r2SCAN+rVV10 gives C9H6Br3N (No. 2) an electrons per atom (filled shells, C 2p) of 2.7, a band centre from the valence band top (filled shells, C 2p) of -5.52 eV, an electrons per atom (filled shells, H 1s) of 0.7, a band centre from the valence band top (filled shells, H 1s) of -6.38 eV, an electrons per atom (filled shells, N 2p) of 3.0 and a band centre from the valence band top (filled shells, N 2p) of -5.91 eV.
r2SCAN gives Ga4Pt2Sc3 (No. 12) an electrons per atom (filled shells, Sc 3d) of 1.8, a band centre from the Fermi level (filled shells, Sc 3d) of -2.28 eV, an electrons per atom (filled shells, Pt 5d) of 8.9, a band centre from the Fermi level (filled shells, Pt 5d) of -3.84 eV, an electrons per atom (filled shells, Ga 4s) of 1.1 and a band centre from the Fermi level (filled shells, Ga 4s) of -6.97 eV.